{"formula": "Fe₂BiSbO₈", "sg": "#71", "xc": "PBEsol+U", "remark": "not the ground state; doubtful: it includes the strain energy of another functional's geometry", "enthalpy of mixing ΔH_mix from the Cmmm end members FeBiO₄ and FeSbO₄ [meV/atom]": 5.836}